With LAK on r2SCAN geometries, we obtain for an O atom (bonded to 2 In and 1 Ga; to 3 In without the defect; 2.16 Å from the defect) at an O vacancy (charge +2; the missing O was bonded to 1 In, 1 Ga and 1 Zn; nearest metals Ga at 1.8 Å, Zn at 1.8 Å, In at 2.2 Å, Zn at 2.8 Å and Zn at 3.3 Å) in low-density a-InGaZnO₄ (ρ = 5.53 g/cm³) (remark: such values missed their lab check; a learned potential made the glass) a nuclear quadrupole coupling constant C_Q of ¹⁷O of 6.46 MHz.